Computed values

At the rev-vdW-DF2 level, Cu(Me-amd) adsorbed on Al-terminated θ-CuAl2(001) precovered with 2.2 Me-amd per nm² (1.83 nm² cell, Me-amd: N,N'-dimethylacetamidinate) (remark: the surface itself rearranges; it may split as it lands; the layer has a lower arrangement that the search missed) shows a sum of net atomic Bader charges over the adsorbate of -1.79 e, a work-function difference between the surface with and without the adsorbate of -0.27 eV and a maximum harmonic vibrational wavenumber of the adsorbate of 3055 cm⁻¹.

According to rev-vdW-DF2, the band of the bend of OH bonded to Ga and In (mixed with the bend of OH bonded to two Zn; the lower in wavenumber of 2 such; one mode per cell) at the reacting site before the step O-SiH3* + H2O → O-SiH2(OH)* + H2 (earlier: SiH3(NiPr2) binds at O-H and loses NiPr2 as HNiPr2) on a-InGaZnO4 surface at a coverage of 6.9 OH/nm² (cell area 1.2 nm²) (remark: such values missed their lab check in r2SCAN+rVV10; one small patch, and a learned potential made the glass) has a wave number (harmonic) of 799 cm⁻¹.

At the CCSD(T)//ωB97X-D3(BJ) level, the gas-phase dissociative ionization e⁻ + CoCl2(SMe2) → CoCl(SMe2)⁺ + Cl + 2 e⁻ (remark: not checked against measurements) shows a 0 K thermochemical threshold energy of 10.96 eV.

At the r2SCAN with HSE06 band edges level, La-site Ga in hexagonal La2O3 (remark: r2SCAN misplaces the host's 4f levels; the carriers may be the host's own; a charge may not be stable; the host's gap may be too narrow; the carriers probably lie mostly on the host's atoms) shows a (2+/0) charge transition level above the VBM of 0.98 eV and a (2+/0) charge transition level below the CBM of 4.30 eV.

At the HISS level, the Mg–Mg complex (Mg_Si–Mg_Si) in 4H-CSi in P63mc (Si h site and Si k site, spin polarization 5 μB at q=+1, 4 μB at q=0, metastable atomic arrangement at q=0) (remark: the spin is unsure; such barriers missed their lab check, and real ones can be far lower) shows a Marcus activation energy for hole capture by the defect in charge state 0 of 0.00 eV.

At the r2SCAN+rVV10 level, one CO molecule in GeSe2 glass (most stable site in a single supercell, center 3.41 Å from the nearest unperturbed host atom, shortest guest–host distance d(C–Se) = 3.16 Å) (remark: not checked against measurements; a learned potential made the glass) shows an E(host + dissolved gas) − E(host) − E(free gas) of -0.31 eV and a zero-point vibrational energy (ZPVE) correction to the solution energy of 0.03 eV.

According to RPBE//rev-vdW-DF2, Al(C2H5)Cl2(ads) → Al(C2H5)Cl(ads) + Cl(ads) on Al/Cu-terminated η2-CuAl(001) in the b < c < a axis setting (remark: this method puts whole depositions too far uphill) has an energy of reaction with all species adsorbed separately of 0.18 eV.

At the r2SCAN on HSE06 geometries level, the vacancy–Te complex (Va_Ga–Te_As) in zinc-blende AsGa (charge 0, spin 1, about C3v symmetry, nucleus: As with 4 Ga at 2.45 to 2.48 Å, 4.12 Å from the atom with the most spin, mean of 6 alike) (remark: the ground state is unsure; probably depends on the cell's size; the isotropic part lacks core polarization; in a test radical the isotropic part was over 25% off the all-electron value) shows a ⁷⁵As isotropic hfcc of 9.26 MHz and a ⁷⁵As anisotropic HFCC (A∥ − A_iso)/2 of 8.72 MHz.

According to transition-state theory on RPBE//r2SCAN+rVV10, the etch step CH2F2(g) → CH2F (on 1 O) + F (on 1 W) (CH2F2 breaking its C-F bond) on bare monoclinic WO3(001) (1.08 nm² cell) (remark: not checked against measurements) has a log10 of the rate per vacant site in s⁻¹ for barrier crossing from the gas phase, 1 Torr and 25 °C of -29.8, a log10 of the rate per vacant site in s⁻¹ for barrier crossing from the gas phase, 1 Torr and 250 °C of -16.7 and a log10 of the rate per vacant site in s⁻¹ for barrier crossing from the gas phase, 1 Torr and 600 °C of -9.5.

According to PBEsol ΔSCF on r2SCAN+rVV10 geometries, a surface Ge atom (bonded to 3 Si, and to Si of the adsorbate; 0.5 Å below the adsorbate-free surface's top heavy atom) beside reacted SiF4 (split into F3Si (on Ge) and F (on Si)) on clean p(2×2)-reconstructed Si0.5Ge0.5(100) surface with asymmetric dimers (adsorbed at a surface density of 0.82 × 10¹⁴ per cm²) (remark: its lab check passed, but had no case like this; one random arrangement of the alloy; a 3p hole stands in for the 3d one; other products may be lower) has an EB(Ge 3d5/2) (adsorbate-free surface E_vac = 0, calibrated to one experimental line) of 34.15 eV and a Ge 3d5/2 core-level shift with respect to the substrate line of 0.23 eV.

According to r2SCAN, a Zn atom (bonded to 4 O; 3.31 Å from the defect) at an O vacancy holding one H (charge -1; as H on metal; the missing O was bonded to 1 Ga and 3 Zn; nearest metals Ga at 1.8 Å, Zn at 1.9 Å, Zn at 2.5 Å, Zn at 2.9 Å and Zn at 3.3 Å) in amorphous In-Ga-Zn-O (In:Ga:Zn = 2:1:3) (remark: such values missed their lab check; a learned potential made the glass; it may ionize in a larger cell; metals trap two of the electrons, and in HSE06 such forms are almost never as stable as charge +1; the sign means little, as η is near 1) has a nuclear quadrupole coupling constant C_Q of ⁶⁷Zn of 17.3 MHz and a quadrupolar asymmetry of 0.92.

At the CCSD(T)//ωB97X-D3(BJ) level, gaseous Ge(allyl)2 (name: bis(allyl)germanium) (remark: not checked against measurements) shows an IP_vert of 8.02 eV, a first adiabatic ionization energy of 7.58 eV, an adiabatic EA with rearrangement of the anion of 0.51 eV and a vertical detachment energy of the rearranged anion of 1.08 eV.

According to r2SCAN+rVV10, polar orthorhombic (Pca21) HfO2 with Ba on 6.25% of the cation sites and compensating vacancies on 3.12% of the O sites ((111) film at +2% biaxial strain, one quasi-random Hf30Ba2O62 cell, single domain, axis 1 the long one and 3 along the polarization as counted from fluorite) (remark: not checked against measurements) has an e31 of -1.59 C m⁻², an e32 of -2.06 C m⁻², an e15 of -0.07 C m⁻² and an e24 of 0.44 C m⁻².

According to PBEsol, the band of the antisymmetric C-H stretch of CH3 bonded to O (the lower in wavenumber of 2 such; one mode per cell) at the reacting site after the step O-H* + O-Hf(OMe)3* → (O)2Hf(OMe)2* + MeOH (earlier: Hf(OMe)4 monomer binds at O-H and loses OMe as MeOH) on a-SiO2 surface at a coverage of 4.1 OH/nm² (cell area 1.5 nm²) (remark: such values missed their lab check in r2SCAN+rVV10; one small patch, and a learned potential made the glass; the product may have lower forms) has a wave number (harmonic) of 2941 cm⁻¹.

At the ωB97M-V//r2SCAN+rVV10 level, CO adsorbed on bare zinc-blende ZnS(110) (coverage 0.82 per nm², intact) (remark: the same calculation in r2SCAN+rVV10 missed its lab check) shows an energy of adsorption, negative when adsorption is favorable of -0.39 eV.

At the PBEsol ΔSCF on r2SCAN+rVV10 geometries level, a surface Cu atom (bonded to 8 Cu, and to O of the adsorbate; 0.1 Å above the adsorbate-free surface's top heavy atom; one of 3 alike) beside intact adsorbed MoO2Cl2 on bare Cu(100) (coverage 0.99 per nm²) (remark: its lab check passed, but had no case like this; at best metastable, as a reacted form is lower) shows a Cu 2p3/2 core-level binding energy relative to EF (calibrated against one experimental peak) of 932.53 eV and a Cu 2p3/2 core-level shift with respect to the substrate line of -0.28 eV.